1. rhombohedral tin mercury sulfide (SnHgS$_{2}$) (space group R-3m): rMS-RPBEl directional harmonic mean hole mass ⟨1/m$_{h}$*⟩⁻¹ 0.727 m_0
2. Cu2InAlSe4 (space group I-42m): r²SCAN directional harmonic mean hole mass ⟨1/m$_{h}$*⟩⁻¹ 0.253 m_0